Sr2Zn3O5 (space group Immm) was studied in r²SCAN, where its formation energy equals -2.10 eV/atom.
tetragonal RuNiGe (ruthenium nickel germanide) (space group P4/nmm) was studied in AM05, where its formation energy equals -0.14 eV/atom.
chalcopyrite copper aluminum sulfide was studied in mBEEF, where its formation energy equals -0.94 eV/atom.
tetragonal intermetallic SrAlLaIn (space group P4mm) was studied in r²SCAN, where its formation energy equals -0.41 eV/atom.
rhombohedral intermetallic Ta4Nb3 (space group R-3m) was studied in PBEsol, where its formation energy equals 0.00 eV/atom.
ScNaS2 (space group R-3m) was studied in r²SCAN, where its formation energy equals -2.03 eV/atom.
monoclinic SnVS4 (tin vanadium sulfide) (space group P2/m) was studied in LDA (remark: doubtful: it includes the strain energy of another functional's geometry), where its formation energy equals -0.62 eV/atom.
rhombohedral intermetallic Hf2V3Rh (space group R-3m) was studied in HSE06 (remark: doubtful: it includes the strain energy of another functional's geometry), where its formation energy equals -0.41 eV/atom.
Within PBEsol, tetragonal Li4OBr2 (space group I4/mmm) is found to have a formation energy of -1.77 eV/atom.
Within r2SCAN+D3(BJ), monoclinic Hf2TiSnS4Se4 (space group C2/m) is found to have a formation energy of -1.28 eV/atom.
Within r²SCAN, tetragonal intermetallic Pd2Cu2InSn (space group I4mm) is found to have a formation energy of -0.25 eV/atom.
Within PBEsol, triclinic In2SnS5 (indium tin sulfide) (space group P1) is found to have a formation energy of -0.40 eV/atom.
Within SCAN+rVV10, monoclinic intermetallic TaRh (space group P21/m) (remark: doubtful: it includes the strain energy of another functional's geometry) is found to have a formation energy of -0.54 eV/atom.
Zn2Hg2SeTe3 (space group Pmm2) was studied in N12, where its formation energy equals -0.28 eV/atom.
Within PBEsol, orthorhombic GaIn4As3N2 (space group Imm2) is found to have a formation energy of -0.06 eV/atom.
Within PBEsol, trigonal GaAlNSb (space group P3m1) is found to have a formation energy of -0.36 eV/atom.